Simulation summary

At the r2SCAN+rVV10 level, NaBiGeS₃ (space group P2₁/m, no. 11) shows a shortest Ge–S bond length of 2.33 Å, a shortest Bi–S bond length of 2.74 Å and a shortest Na–S bond length of 2.80 Å.
According to DFT (r2SCAN), Ce₃NiPt₂InSn₂ (space group Amm2, no. 38) has a magnitude of CQ(In) of 87.7 MHz, a highest zero-field quadrupole resonance frequency of the In nuclei of 14.6 MHz, a main component Vzz of the EFG tensor at Sn of 10.1 ×10²¹ V/m² and an EFG asymmetry (Sn) of 0.87.
According to DFT (r2SCAN), Y₅Si₄ (space group P2₁/c, no. 14) has a 4d-projected local density of states at the Fermi level per eV per yttrium atom of 0.62 and a 3p-projected local density of states at the Fermi level per eV per silicon atom of 0.14.
At the r2SCAN+U level, KCrMo₂O₈ (space group P3̄m1, no. 164) shows an average QTAIM charge of K of 0.89 e, an average QTAIM charge of Cr of 2.01 e, an average QTAIM charge of Mo of 2.78 e and an average QTAIM charge of O of -1.06 e.
At the DFT (r2SCAN) level, Y₅Ga₂Bi (space group I4/mcm, no. 140) shows an interband contribution to ε2 at 3 eV of 11 and an interband contribution to ε2 at 5 eV of 7.5.
According to DFT (r2SCAN), TbHg (space group Pm3̄m, no. 221) has a volume-specific absorption cross-section σ_abs/V of a small sphere in H₂O (400–700 nm) of 16 μm²/μm³ and a volume-specific absorption cross-section σ_abs/V of a small sphere in H₂O (700–1350 nm) of 7.0 μm²/μm³.
According to r2SCAN+rVV10, Cs₂Ba₃Cu₂Sb₂S₁₀ (space group C2/m, no. 12) has a computed electronic band gap of 1.55 eV.
At the r2SCAN+rVV10 level, HfTeSe (space group P3m1) shows an average volume per atom of 28.1 Å^3/atom.
At the r2SCAN+SOC level, C₁₂H₁₁BrO₂ (space group P2₁, no. 4) shows a valence-band spin splitting Δv of 0.00 meV and a magnitude of the conduction-band spin splitting of 0.00 meV.
According to DFT (r2SCAN), V₅GaSi₂ (space group I4/mcm, no. 140) has a V 3d orbital occupancy per atom of 4.0, a normalized first moment of the occupied V 3d projected density of states about EF of -1.82 eV, a Ga 4s orbital occupancy per atom of 1.2, a normalized first moment of the occupied Ga 4s projected density of states about EF of -7.21 eV, a Ga 4p orbital occupancy per atom of 2.6 and a normalized first moment of the occupied Ga 4p projected density of states about EF of -2.81 eV.
According to r2SCAN+rVV10, KLiNpCl₅ (space group C2/c, no. 15) has a saturation magnetisation μ_0M_s of 0.20 T.
At the DFT (r2SCAN) level, Pd₆In₅Sn (space group Cmmm, no. 65) shows a real permittivity ε′ at 633 nm of -6.2 and a dielectric loss factor ε″ at 633 nm wavelength of 11.
According to DFT (r2SCAN), Cs₂Cu₃ScF₁₂ (space group C2/m, no. 12) has an average volume per atom of 15.6 Å^3/atom.
According to DFT (r2SCAN), Hf₅Ge₄ (space group P6₃/mcm, no. 193) has an enthalpy of formation of -0.73 eV atom⁻¹.
According to r2SCAN+rVV10, Ba₂AgZn₃Bi₄ (space group P4̄m2, no. 115) has a main component Vzz of the EFG tensor at Ba of -0.40 ×10²¹ V/m², an EFG asymmetry (Ba) of 0.70, a magnitude of CQ(Ba) of 2.29 MHz, a highest zero-field quadrupole resonance frequency of the Ba nuclei of 1.23 MHz, a main component Vzz of the EFG tensor at Ag of 0.97 ×10²¹ V/m² and an EFG asymmetry (Ag) of 0.00.
According to DFT (r2SCAN), Tb2FeGa8 (space group P4/mmm) has a bulk modulus K of 79 GPa.